Calculated properties

At the optB88-vdW//r2SCAN+rVV10 level, Si3H8 adsorbed on Si0.5Ge0.5(100)-(2×1), with one Cl on each dimer atom (1.22 nm² cell) (remark: not checked against measurements; one random arrangement of the alloy) shows a molecular adsorption energy, E(surface + molecule) − E(surface) − E(molecule) of -0.46 eV.
According to transition-state theory on r2SCAN+rVV10, the reaction [C4H10O3P]* + Ru(tmm)(CO)3 → [C4H10O3P]Ru(tmm)(CO)2* + CO (Ru(tmm)(CO)3 = tricarbonyl(trimethylenemethane)ruthenium) at a full inhibitor layer of butylphosphonic acid (bound by BuPO3H2 + OH* → PC4H10O3* + H2O; 3.4 per nm²), less one molecule per cell, on OH-terminated a-MoO₃ (4.1 OH/nm²) as a model for molybdenum native oxide (lateral cell area 1.46 nm², under 10 Pa of gas) (remark: not checked against measurements; a structure isn't fully relaxed; from a constrained structure, not a true saddle; its electronic state is in doubt; may be too low, as electrons probably enter the slab's coarsely sampled conduction band; one patch of a glass that a learned potential made; the reference layer relaxed to a lower form; with estimated vibrations) has an Arrhenius activation energy at 250 °C, relative to the adsorbed state of 1.79 eV, a log10 of the prefactor of the reaction from the adsorbed state in s⁻¹ at 250 °C of 13.2, a log10 of the forward rate constant from the adsorbed state (s⁻¹) at 250 °C of -4.1, a base-10 logarithm of the reverse rate coefficient in s⁻¹ at 250 °C of 6.9 and a base-10 logarithm of the reactive sticking coefficient, 250 °C of -16.8.
According to r2SCAN+rVV10, the reaction Hf(NMe2)4 → C8H23HfN4* + H* (by C-H scission; Hf(NMe2)4 = tetrakis(dimethylamido)hafnium) at a full inhibitor layer of (dimethylamino)trimethylsilane (bound by SiMe3(NMe2) → SiC5H14N* + ½ H2; 2.2 per nm²) on clean Ru(10-10) surface (0.92 nm² of surface per supercell) (remark: its electronic state is in doubt; r2SCAN+rVV10's magnetism here may be an artefact) has a partial charge of the reacting C atom at the transition state from Bader analysis of 0.30 e and a partial charge of the reacting H atom at the transition state from Bader analysis of -0.12 e.
According to r2SCAN+rVV10, HfCl4 adsorbed on Si(110) at 1 ML H coverage (one H on every top-layer Si) (1.25 nm² of surface per supercell) (remark: not checked against measurements) has a molecular adsorption energy, E(surface + molecule) − E(surface) − E(molecule) of -0.37 eV.
At the transition-state theory on ωB97M-V//r2SCAN+rVV10 level, the reaction [C2H3O2]* + RuCpEt(CO)2 → [C2H3O2]Ru(C5H5)Et(CO)* + CO (RuCpEt(CO)2 = dicarbonyl(cyclopentadienyl)(ethyl)ruthenium) at a full inhibitor layer of acetic acid (bound by AcOH + OH* → C2H3O2* + H2O; 3.4 per nm²) on amorphous SiO₂ surface with an OH density of 4.1 nm⁻² (lateral cell area 1.45 nm², under 10 Pa of gas) (remark: not checked against measurements; an unconfirmed saddle; one patch of a glass that a learned potential made; the slab has a lower form; with estimated vibrations) shows a log10 of the forward rate constant from the adsorbed state (s⁻¹) at 250 °C of -10.3.
According to transition-state theory on HSE06-D3(BJ)//r2SCAN+rVV10, the reaction C4H11O3Si* + H* → C4H10 + H2O3Si* at a full inhibitor layer of butyltrihydroxysilane (bound by Si(nBu)(OH)3 + OH* → SiC4H11O3* + H2O; 4.2 per nm²) on amorphous HfO2 with 6.7 OH per nm² (1.19 nm² cell) (remark: r2SCAN+rVV10 missed its lab check on layers' densities and losses; a higher saddle may lie on the way; one patch of a glass that a learned potential made; other bonds change too; the loss may only thin the layer; with estimated vibrations) has a log10 of the net turnover frequency in s⁻¹ at 150 °C, neglecting competing reactions of -22.6, a log10 of the net turnover frequency in s⁻¹ at 250 °C, neglecting competing reactions of -15.7, a log10 of the net turnover frequency in s⁻¹ at 350 °C, neglecting competing reactions of -11.1 and a log10 of the net turnover frequency in s⁻¹ at 450 °C, neglecting competing reactions of -7.7.
According to optB88-vdW//r2SCAN+rVV10, MoO2Cl2 adsorbed on clean Cu(110) surface (1.08 nm² of surface per supercell) (remark: not checked against measurements; a structure isn't fully relaxed) has a molecular adsorption energy, E(surface + molecule) − E(surface) − E(molecule) of -2.02 eV.
At the rev-vdW-DF2//r2SCAN+rVV10 level, MoF6 adsorbed on a full inhibitor layer of butanal (bound by butanal → C4H7O* + ½ H2; 4.0 per nm²), less one molecule per cell, on clean W(110) surface (1.48 nm² of surface per supercell) (remark: not checked against measurements) shows a molecular adsorption energy, E(surface + molecule) − E(surface) − E(molecule) of -2.55 eV.
At the transition-state theory on r2SCAN+rVV10 level, the reaction MoO2Cl2 → MoO2Cl2* (between the inhibitors) at a full inhibitor layer of octylphosphonic acid (bound by OctPO3H2 → PC8H18O3* + ½ H2; 5.9 per nm²), less one molecule per cell, on clean Mo(110) surface (lateral cell area 1.54 nm², under 10 Pa of gas) (remark: not checked against measurements; a product has no bond to the surface, and might desorb; from a constrained structure, not a true saddle; other bonds change too; the reference layer relaxed to a lower form; the top may be a constrained point on the way into the layer; with estimated vibrations) shows a log10 of the net turnover frequency in s⁻¹ at 250 °C, neglecting competing reactions of -3.0, a log10 of the net turnover frequency in s⁻¹ at 400 °C, neglecting competing reactions of -2.5 and a log10 of the net turnover frequency in s⁻¹ at 550 °C, neglecting competing reactions of -2.1.
At the transition-state theory on r2SCAN+rVV10 level, HfCl4 adsorbed on a full inhibitor layer of aniline (bound by aniline → C6H6N* + ½ H2; 2.4 per nm²) on clean Ta(110) surface (1.23 nm² of surface per supercell) (remark: not checked against measurements; with estimated vibrations) shows an Arrhenius Ea for molecular desorption at 250 °C of 0.94 eV, a log10 of the desorption prefactor of the molecularly adsorbed species in s⁻¹ at 250 °C of 17.9, a log10 of the rate coefficient for molecular desorption in s⁻¹ at 150 °C of 6.7, a log10 of the rate coefficient for molecular desorption in s⁻¹ at 250 °C of 8.9 and a log10 of the rate coefficient for molecular desorption in s⁻¹ at 350 °C of 10.3.
At the rev-vdW-DF2//r2SCAN+rVV10 level, the reaction [C6H6N]* + GaCl3 → Cl* + [C6H6N]GaCl2 at a full inhibitor layer of aniline (bound by aniline → C6H6N* + ½ H2; 4.5 per nm²) on clean TiN(100) surface (1.78 nm² of surface per supercell) (remark: not checked against measurements; an unconfirmed saddle) shows a transition-state energy relative to the separated reactants of 0.83 eV.
According to transition-state theory on optB88-vdW//r2SCAN+rVV10, the reaction [C5H14NSi]* + CoCp(CO)2 → C5H5* + [C5H14NSi]Co(CO)2* (CoCp(CO)2 = dicarbonyl(cyclopentadienyl)cobalt) at a full inhibitor layer of (dimethylamino)trimethylsilane (bound by SiMe3(NMe2) → SiC5H14N* + ½ H2; 2.0 per nm²), less one molecule per cell, on clean Co(0001) surface (lateral cell area 1.47 nm², under 10 Pa of gas) (remark: not checked against measurements; from a constrained structure, not a true saddle; with estimated vibrations) has a log10 of the forward rate constant from the adsorbed state (s⁻¹) at 250 °C of -12.1.
According to transition-state theory on r2SCAN+rVV10, the reaction O-H* + Ru(tmm)(CO)3 → O-Ru(CO)3(tmm·H)* (Ru(tmm)(CO)3 = tricarbonyl(trimethylenemethane)ruthenium) on GaN(0001) with 75% of the surface Ga atoms bearing OH and 25% bearing H₂O (lateral cell area 1.05 nm², under 10 Pa of gas) (remark: this method missed its lab check on sticking probabilities; other bonds change too; the polar slab has an unscreened field; the slab has a lower form; with estimated vibrations) has an Arrhenius activation energy at 250 °C, relative to the adsorbed state of 1.22 eV, a log10 of the prefactor of the reaction from the adsorbed state in s⁻¹ at 250 °C of 12.0, a log10 of the forward rate constant from the adsorbed state (s⁻¹) at 250 °C of 0.3 and a log₁₀ of the forward reaction rate per surface site (s⁻¹) at 250 °C, back reaction ignored of -8.5.
At the transition-state theory on HSE06-D3(BJ)//r2SCAN+rVV10 level, the reaction O-H* + MoCl5 → O-MoCl4* + HCl at a full inhibitor layer of butanal (bound by butanal + H* → C4H9O*; 3.0 per nm²), less one molecule per cell, on hydroxylated m-ZrO₂(-111) slab carrying 4.5 bridging OH per nm² (lateral cell area 1.33 nm², under 10 Pa of gas) (remark: not checked against measurements; with estimated vibrations) shows a log10 of the forward rate constant from the adsorbed state (s⁻¹) at 400 °C of 9.0.
According to transition-state theory on rev-vdW-DF2//r2SCAN+rVV10, the reaction [C6H6N]* + HfCl4 → Cl* + [C6H6N]HfCl3 at a full inhibitor layer of aniline (bound by aniline → C6H6N* + ½ H2; 4.3 per nm²), less one molecule per cell, on clean NiAl(110) surface (lateral cell area 0.92 nm², under 10 Pa of gas) (remark: not checked against measurements; from a constrained structure, not a true saddle; with estimated vibrations) has a base-10 logarithm of the reactive sticking coefficient, 250 °C of -4.4.
According to r2SCAN+rVV10, the reaction O-H* + MoO2Cl2 → O-MoO2Cl* + HCl at a full inhibitor layer of (dimethylamino)dimethyl(octyl)silane (bound by SiMe2(nOct)(NMe2) + H* → SiC10H23* + C2H7N; 2.7 per nm²), less one molecule per cell, on amorphous Al₂O₃ surface with an OH density of 7.2 nm⁻² (1.11 nm² of surface per supercell) (remark: not checked against measurements; one patch of a glass that a learned potential made; the slab has a lower form; the top may be a constrained point on the way into the layer) has a transition-state energy relative to the separated reactants of -0.39 eV.